Calculated properties

Formula & Symmetry & Method & Result \\
\hline
tetragonal Ag$_{2}$SrF$_{11}$ & I4/mcm & r2SCAN meta-GGA & valence-band hole effective mass within the ab plane 1.1 m_e \\
orthorhombic Gd$_{2}$CN$_{3}$Br & Cmmm & r2SCAN meta-GGA & m$_{h}$* along c 0.67 m_e; hole effective mass along the b axis 3.3 m_e; m$_{h}$* (∥ a) 4.5 m_e \\
monoclinic LiAgN$_{2}$O$_{6}$ & C2/c & r2SCAN meta-GGA & m$_{h}$* at 8° from [101] 5.2 m_e; hole effective mass along the b axis 9.3 m_e; m$_{h}$* at 11° from [10−1] 16 m_e \\
Li4Sr3Si2N6 & C2/m & r2SCAN meta-GGA & hole effective mass along the b axis 0.58 m_e; m$_{h}$* at 9° from [101] 0.69 m_e; m$_{h}$* at 8° from [10−1] 9.7 m_e \\
tetragonal Mo$_{4}$ZrNa$_{4}$O$_{16}$ & I4$_{1}$/a & r2SCAN meta-GGA & valence-band hole effective mass within the ab plane 14 m_e; m$_{h}$* along c 27 m_e \\
triclinic CrInF$_{3}$ & P-1 & r2SCAN+U+rVV10 & hole effective mass at 2° from the b axis 0.58 m_e; m$_{h}$* at 16° from [10−1] 9.1 m_e; hole mass 24° off the bc-plane normal 10 m_e \\
monoclinic VCrCa$_{2}$O$_{7}$ & Cm & r2SCAN+U & hole mass 28° off the bc-plane normal 3.4 m_e; hole effective mass along the b axis 4.1 m_e; m* of holes at 28° from the c-axis 5.3 m_e \\
Na4BiIn3O8 & R-3m & r2SCAN meta-GGA & valence-band hole effective mass within the ab plane 1.8 m_e; m$_{h}$* along c 34 m_e \\
Al3CrO6 & Pc & r2SCAN+U & m$_{h}$* along c 2.3 m_e \\
rhombohedral Cm$_{4}$Zr$_{3}$TiO$_{14}$ & R-3m & r2SCAN meta-GGA & valence-band hole effective mass within the ab plane 2.9 m_e; m$_{h}$* along c 10 m_e \\
monoclinic Nb$_{2}$Zr$_{6}$O$_{17}$ & C2 & r2SCAN meta-GGA & hole effective mass along the b axis 2.1 m_e; hole mass 3° off the bc-plane normal 2.7 m_e; m* of holes at 3° from the c-axis 13 m_e \\
Co(AsF6)2 & P-1 & r2SCAN+U+rVV10 & m$_{h}$* (∥ a) 17 m_e \\
tetragonal Sn$_{2}$MnO$_{6}$ & P4$_{2}$/mnm & r2SCAN+U & valence-band hole effective mass within the ab plane 1.5 m_e; m$_{h}$* along c 1.9 m_e \\
Na2BiIO6 & P21/c & r2SCAN meta-GGA & hole effective mass along the b axis 1.1 m_e; effective hole mass along a direction 6° from the a axis 1.6 m_e; hole effective mass at 6° from the normal to the ab plane 3.1 m_e \\
Na2TcCl2F4 & C2/m & r2SCAN meta-GGA & hole effective mass along the b axis 1.4 m_e; hole effective mass at 17° from the normal to the ab plane 2.2 m_e \\
orthorhombic SrAgK$_{2}$Cl$_{5}$ & Cmc2$_{1}$ & r2SCAN+rVV10 & m$_{h}$* (∥ a) 1.4 m_e; m$_{h}$* along c 2.4 m_e \\
Co3(C4O4)2(OH)2 & C2/m & r2SCAN meta-GGA & effective mass of holes in the [10−1] direction 1.6 m_e; hole effective mass at 28° from the normal to the ab plane 2.8 m_e \\
monoclinic C$_{10}$H$_{10}$N$_{12}$O$_{2}$Zn & P2$_{1}$/c & r2SCAN+rVV10 & hole effective mass along the b axis 1.5 m_e; m$_{h}$* (∥ a) 4.9 m_e; hole effective mass perpendicular to the ab plane 33 m_e \\
monoclinic BiNdNa$_{2}$S$_{4}$ & P2/m & r2SCAN meta-GGA & effective hole mass along a direction 9° from the a axis 0.28 m_e; hole effective mass at 9° from the normal to the ab plane 1.3 m_e; hole effective mass along the b axis 1.6 m_e \\
Mg2CrN3 & Cmc21 & r2SCAN meta-GGA & hole effective mass along the b axis 4.7 m_e; m$_{h}$* along c 4.8 m_e; m$_{h}$* (∥ a) 4.9 m_e \\
Ba2FeCl6 & P21/c & r2SCAN+U+rVV10 & hole effective mass along the b axis 14 m_e; m$_{h}$* (∥ a) 25 m_e \\
monoclinic ZrSe$_{2}$S & P2$_{1}$/m & r2SCAN+rVV10 & hole effective mass along the b axis 0.20 m_e; m$_{h}$* at 16° from [101] 2.6 m_e; m$_{h}$* at 14° from [10−1] 3.8 m_e \\
Ca5VN5 & Pbcm & r2SCAN meta-GGA & m$_{h}$* along c 1.8 m_e; hole effective mass along the b axis 2.5 m_e; m$_{h}$* (∥ a) 20 m_e \\
TlFe3(CO3)4 & C2 & r2SCAN+U & hole effective mass along the b axis 31 m_e; effective hole mass along a direction 8° from the a axis 42 m_e \\